* bixbyite In2O3, point defect Mn_In, charge 0, spin 2, on the In site with 6 O at a mean 2.19 Å, about C2 symmetry, nucleus: In with 6 O at 2.14 to 2.25 Å, 3.39 Å from the atom with the most spin, mean of 2 alike: r2SCAN on HSE06 geometries (remark: the isotropic part lacks core polarization) isotropic part of the ¹¹⁵In hyperfine interaction 9.99 MHz, ¹¹⁵In dipolar hyperfine coupling T (A∥ = A_iso + 2T) 0.48 MHz